Simulation summary

[r2SCAN+U] In2FeMnCu2O8 in P21/m: crystal density = 6.06 g/cm^3, decomposition energy (negative if stable) = 30 meV/atom
[r2SCAN+U] cupric chromate (CuCrO4) in Cmcm: crystal density = 4.28 g/cm^3
[r²SCAN] cobalt vanadium tungsten telluride (CoV3W2Te12) in P3m1: crystal density = 7.31 g/cm^3, decomposition energy (negative if stable) = 90 meV/atom, crystal binding energy relative to isolated atoms = 3.69 eV/atom, DOS at EF = 0.19 per eV per atom
[r2SCAN+U+rVV10] HoCoFeCl7 in P-1: crystal density = 3.95 g/cm^3, decomposition energy (negative if stable) = -1 meV/atom
[r2SCAN+rVV10] IrO3 in R-3c: crystal density = 9.53 g/cm^3, crystal binding energy relative to isolated atoms = 4.69 eV/atom, DOS at EF = 0.429 per eV per atom
[r²SCAN] Y5C3P in Pbam: crystal density = 4.87 g/cm^3, decomposition energy (negative if stable) = 12 meV/atom, crystal binding energy relative to isolated atoms = 5.95 eV/atom, DOS at EF = 0.02 per eV per atom
[r²SCAN] chromium niobium oxide (Cr2Nb5O4) in I4/mmm: crystal density = 7.66 g/cm^3, decomposition energy (negative if stable) = 46 meV/atom, crystal binding energy relative to isolated atoms = 6.16 eV/atom, DOS at EF = 0.40 per eV per atom
[r²SCAN] c-boron monophosphide: crystal density = 2.97 g/cm^3, crystal binding energy relative to isolated atoms = 5.27 eV/atom [lab value: density = 2.9 g/cm³, cohesive energy = 229 kcal/mol (four-coordinate structure)]
[r²SCAN] intermetallic La2Fe3Sn5 in P2: crystal density = 7.24 g/cm^3, decomposition energy (negative if stable) = 67 meV/atom, crystal binding energy relative to isolated atoms = 4.20 eV/atom, DOS at EF = 0.53 per eV per atom
[r²SCAN] intermetallic Zr3Nb2Sn3 in I4/m: crystal density = 8.02 g/cm^3, crystal binding energy relative to isolated atoms = 5.37 eV/atom, DOS at EF = 0.587 per eV per atom
[r²SCAN] molybdenum nickel phosphide (MoNi4P) in Cmcm: crystal density = 8.84 g/cm^3, decomposition energy (negative if stable) = 60 meV/atom, crystal binding energy relative to isolated atoms = 4.86 eV/atom, DOS at EF = 0.90 per eV per atom
[r²SCAN] intermetallic FeCoPt2 in I4/mmm: crystal density = 15.35 g/cm^3, decomposition energy (negative if stable) = -28 meV/atom, crystal binding energy relative to isolated atoms = 5.48 eV/atom, DOS at EF = 0.43 per eV per atom